Calculated properties

Calculations on the (010) TaTiO4 surface [Cmmm] (3.4 Å thick layer) with GGA-PBE yield a mean distance to the nearest neighbour of 1.969 Å, a distance between the film's outermost nuclei of 2.552 Å and a shortest distance between two atoms of 1.961 Å.
Calculations on the (100) bct Sn surface [I4/mmm] (9.9 Å thick layer) with LDA (VWN) yield a density of states within about 0.4 eV of the Fermi level of 0.565 states/eV per atom.
Calculations on the (11-20) surface of Ru2PtNi [P3m1] (4.0 Å film) with PET-OMat-S (machine-learned potential) yield a surface energy of 2.5 J/m2.
Calculations on the (100) KC surface [Immm] (4.7 Å thick layer) with GGA-PBEsol yield an ionization energy of 3.6 eV.
Calculations on the (100) WCoSi surface [Pnma] (6.0 Å thick layer) with PW91 yield a density of states within about 0.2 eV of the Fermi level of 0.715 states/eV per atom.
With SevenNet-l3i5 (machine-learned potential), we obtain for a neutral native Zn interstitial in 4H-ZnS (Zn-rich limit, 32-atom supercell) a defect formation energy of 2.2 eV.
Calculations on neutral H at an interstitial site in Ge [P-3m1] (36-atom supercell, referenced to the pure elements) with GGA-PBEsol (remark: doubtful) yield a defect formation energy of 1.2 eV.
Calculations on KBiO3 [R-3] with MACE-MPA-0 (machine-learned potential) yield a volume of 18 Å³/atom.
Calculations on the (001) facet of carobbiite (KF) (10.8 Å thick layer) with GGA-PBE yield a surface energy of 0.2 J/m2.
Calculations on a 2D form of MgBrI [P3m1] (3L) with PBE+D3(BJ) (remark: doubtful) yield an ionization energy of 6.2 eV.
Calculations on the (110) surface of LiIn [Pm-3m] (14.2 Å film) with r2SCAN meta-GGA yield a mean distance to the nearest neighbour of 2.968 Å, a distance between the film's outermost nuclei of 13.14 Å and a shortest distance between two atoms of 2.963 Å.
With GGA-PBE, we obtain for Sc3In2GaN6 [P3m1] an energy of formation of -0.8 eV/atom.